DFT results

- amorphous InGaO_x (In/Ga = 2/1), O atom (bonded to 3 In and 1 Ga; 3.48 Å from the defect) at interstitial H (charge -1; as a hydroxyl; nearest metals Ga at 2.3 Å, Ga at 2.4 Å, In at 2.6 Å, In at 2.8 Å and Ga at 3.0 Å): r2SCAN (remark: such values missed their lab check; a learned potential made the glass; it may ionize in a larger cell; metals trap two of the electrons, and in HSE06 such forms are almost never as stable as charge +1; includes a lasting rearrangement of the glass) C_Q (e²qQ/h) of ¹⁷O -3.14 MHz, asymmetry η_Q of the quadrupole coupling tensor 0.43
- Ti (P63/mmc), free-standing 0.79 nm diameter [0001] nanowire, 13 atoms per repeat: r2SCAN (remark: partly reconstructed from the ideal cut; a lower magnetic state may have been missed; magnetic here, unlike the bulk, perhaps spuriously) largest local magnetic moment on any atom 1.50 Bohr magnetons, minimum atomic magnetic moment m_min (negative when opposite to the largest moment) -1.10 Bohr magnetons, sum of local magnetic moments per 13-atom cell 0.58 Bohr magnetons
- B2H6 adsorbed on hydroxylated β-Ga2O3(010), with 5.8 terminal OH and 5.8 bridging OH per nm², coverage 0.73 per nm², intact: HSE06-D3//r²SCAN+rVV10 (remark: not checked against measurements) energy of adsorption, negative when adsorption is favorable -0.40 eV
- surface-hydroxylated bixbyite-structured In2O3(111) bearing 3.4 bridge-bonded OH per nm², C atom (in C4H12NSi; bonded to 2 H, N and C; one of 2 alike) of the adsorbed product of the step O-H* + SiH2(NEt2)2 → O-SiH2(NEt2)* + HNEt2, at a coverage of 0.56/nm²: HSE06 ΔSCF on r²SCAN+rVV10 geometries (remark: not checked against measurements; the product may have lower forms) ΔE_B C 1s (ref. C bonded to 2 H, N and C in gaseous BDEAS) -1.17 eV
- diamond cubic Si, substitutional Au atom next to vanadium at an interstitial site, charge +1, spin 1/2, about C2v symmetry, nucleus: Si with 3 Si at 2.35 to 2.39 Å, 1 V at 2.43 Å and 1 Au at 2.46 Å, 2.43 Å from the atom with the most spin, mean of 2 alike: r²SCAN on HSE06 geometries (remark: the ground state is unsure; may be spin-contaminated; the isotropic part lacks core polarization) A_iso(²⁹Si) 79.2 MHz, A_dip(²⁹Si) (A∥ = A_iso + 2A_dip) 13.5 MHz
- amorphous phase of InGaZnO4 (3 K/ps quench), In atom (bonded to 5 O at 2.05 to 2.37 Å), defect-free, melt-quenched sample 6: HSE06 on r²SCAN geometries (remark: such values missed their lab check, which had only other elements; a learned potential made the glass) ¹¹⁵In quadrupole coupling C_Q (eQV_zz/h) -273 MHz
- homogeneous gas-phase protolytic reaction between ScBr2F and HF producing ScBrF2 and HBr: PBE0-D3(BJ)//ωB97X-D3(BJ) (remark: the same calculation in ωB97M-V missed its lab check on transition metals' reaction enthalpies) enthalpy change from reactants to products at 298 K -13.6 kJ/mol
- second intermediate on the aqueous NH2O⁻ pathway for breaking the Si-Si bond of the SiH(SiH3)F-SiH3 silicon cluster, 3 further explicit waters, etchant at 1 mol/L, associative path; at this point: with the bond broken and a new group on the center: B3LYP-D4/C-PCM Si-Si bond distance (bond to the leaving group) 3.252 Å, new-bond length d(Si–O) 1.678 Å, angle of the new bond relative to the bond to the leaving group 91 degrees
- Al_3 cluster on the bare CoSi2(111) surface, Si-Co-Si trilayer termination, minimum-energy surface-parallel geometry: r²SCAN+rVV10 minimum Al–Al distance within the cluster 2.50 Å, minimum distance to surface Si atoms 2.42 Å, μ_spin(cluster), Hirshfeld 0.0 Bohr magnetons, E_adh (vs. isolated cluster at its as-adsorbed geometry, positive if bound) 8.94 eV
- monoclinic HfO2, (Sc(Hf) + Ta(Hf)) complex, charge 0, atom: Sc with 7 O at 2.05 to 2.30 Å, part of the defect: r2SCAN ground-state Bader charge of Sc 2.12 e
- Ge–Ge bond-breaking reaction between water and Ge(GeH3)2(OH)-GeH3 (a cluster representing germanium) under aqueous conditions with NH3 as the assisting species, with 3 extra explicit water molecules and 1 M etchant, via an associative route: LC-ωPBE-D3(BJ)/SMD//B3LYP-D4 (remark: this method missed its lab check; the change with temperature is unreliable; ωB97M-V's barriers for Ge and SiGe are far above those from measured etch rates) log10 of the Eyring rate constant per bond (s⁻¹) at 80 °C and 1 M etchant -6.5
- bare Ru(0001), ordered monolayer of the carboxylic acid C7H5F9O2 (R-COOH → RCOO* + ½ H2, R = 1H,1H,2H,2H-perfluorohexyl), 2.65 molecules per nm², 1 per cell: rev-vdW-DF2 (remark: this kind of calculation missed its lab check) molecular layer thickness, taken as the vertical distance from the uncoated surface's top atom to the layer's top atom, H not counted 8.9 Å